First-principles data

## monoclinic HgSe3 (C2), temperature: 600, bands: hse06, carriers: electrons, doping: 19
phonons at Γ and the response to a field (r2SCAN+rVV10) results
static relative permittivity supplied to AMSET: 15.3
effective energy of the polar optical phonons: 11 meV

## triclinic SrPb3Cu8O8 (P-1)
r2SCAN+U results
atomic volume: 15.2 Å³ per atom

## orthorhombic PbSn2S5 (Pnma)
DD-RSH-CAM with spin-orbit coupling results
computed bandgap energy: 1.33 eV

## orthorhombic NaLiMgAlBTe5 (C222_1)
B3LYP, of the electrons alone, at long wavelengths results
birefringence: 0.083
RI: 2.353

## hexagonal Al5Nb3O12 (P6_3/mmc)
r2SCAN+rVV10 with independent particles and HSE06's gap, at 589 nm results
birefringence Δn at 589 nm for a photon energy below the direct gap: 1.095
sub-direct-gap refractive index n(589 nm): 2.79

## rhombohedral HfVO3 (R-3)
r2SCAN+U results
max. atomic moment: 2.22 μB
magnetic polarization J: 0.00 T
magnetic energy difference ΔE = E_other − E_FM (lowest-energy other order): -113 meV per magnetic atom

## 2H-YCuO2 (P6_3/mmc)
r2SCAN+U results
ρ_calc: 4.99 g/cm^3
decomposition energy (negative if stable): 15 meV per atom

## La2Ti2SiO9 (C2/m)
DFT (r2SCAN) results
computed Kane parameter E_p for the transition across the lowest direct bandgap: 0.00 eV

## tetragonal MgMn4S5 (I4/mmm)
hybrid DFT (HSE06) results
computed direct band gap: 3.15 eV

## rhombohedral Cu3MgS8 (R-3)
DFT (r2SCAN) results
transparency bandwidth above the lowest plasmon energy: 0.00 eV
photon-energy span of the hyperbolic band: 0.00 eV
chroma C*: 21
CIE L*: 45
color coordinate a*: -6
b*: -20

## cubic Hg4Cd4PoTe7 (F-43m)
r2SCAN+rVV10 results
atomic volume: 35.0 Å³ per atom

## trigonal Be2AuAlO4 (P-3m1)
hybrid DFT (HSE06) results
computed bandgap energy: 2.25 eV